Simulation summary

1. gaseous AlBr3(SMe2)⁺, doublet, cation of: tribromo(dimethyl sulfide)aluminium: ωB97X-D3(BJ) minimum center–ligand bond length r(Al–Br) 2.197 Å, longest center-to-ligand Al–Br distance 2.330 Å, distance between Al and S 2.302 Å, Br-Al-Br bond angle (min.) 77 deg, maximum bond angle θ(Br-Al-Br) 127 deg, smallest Br–Al–S bond angle 106 deg